Calculated properties

With PET-OMat-S (machine-learned potential), we obtain for tetragonal barium titanate (space group P4mm) a structural energy difference relative to the Amm2 form of 3.13 meV atom⁻¹.